formula & system & method & remark & result \\
\hline
bimolecular oxidative-addition reaction between IrCl(CO)$_{2}$(g) and CH$_{3}$CH$_{2}$I(g) producing Ir(C$_{2}$H$_{5}$)ClI(CO)$_{2}$(g) & - & transition-state theory with Eckart tunneling on CCSD(T)//ωB97X-D3(BJ) & the same calculation in ωB97M-V missed its lab check on rates; may be far slower at low pressure; backside and radical paths weren't searched; its basis overbinds saddles with such heavy atoms, so the barrier is probably too low & decadic logarithm of the reaction rate constant in cm³ per molecule per second at 100 °C in the high-pressure limit -15.9; decadic logarithm of the reaction rate constant in cm³ per molecule per second at 200 °C in the high-pressure limit -15.8; decadic logarithm of the reaction rate constant in cm³ per molecule per second at 300 °C in the high-pressure limit -15.7; decadic logarithm of the reaction rate constant in cm³ per molecule per second at 400 °C in the high-pressure limit -15.6 \\
V_Ge near the interface of SiO$_{2}$ on strain-relaxed Si$_{0.25}$Ge$_{0.75}$(001) & d$_{int}$ = 9.0 Å in Si$_{0.25}$Ge$_{0.75}$ (interface #2), 1NN shell: 3 Ge, 1 Si & HSE & one site in one model; a nearby site is lower; a lower state of another sort isn't counted; not converged with the cell's size; this method missed its lab check & Franck–Condon (vertical) charge transition level, -1 → -2, above the Si$_{0.25}$Ge$_{0.75}$ valence band edge 0.67 eV; energy gained by relaxing the defect in charge state -2 from the geometry of charge state -1 0.30 eV; Franck–Condon (vertical) charge transition level, -2 → -1, above the Si$_{0.25}$Ge$_{0.75}$ valence band edge 0.19 eV; energy gained by relaxing the defect in charge state -1 from the geometry of charge state -2 0.18 eV; ΔQ = (Σ m$_{i}$ ΔR_i²)^½ between charge states -1 and -2 7.7 amu^½ Å \\